First-principles data

sapphire (aluminum(III) oxide), V_O-V_O pair, charge +2, atom: Al with 5 O at 1.82 to 1.94 Å, 2.1 Å from the defect
functional: PBEsol ΔSCF on r2SCAN geometries
remark: such values missed their lab check, which had only other elements; less sure, as charge may have moved towards the hole
change in aluminum 2p binding energy from its perfect-crystal value: 0.72 eV

wurtzite aluminium nitride (P63mc), V_Al-V_N pair, charge -2, atom: Al with 4 N at 1.78 to 1.92 Å, 3.1 Å from the defect
functional: HSE06 ΔSCF on r2SCAN geometries
remark: such values missed their lab check, which had only other elements
change in aluminum 2p binding energy from its perfect-crystal value: -1.39 eV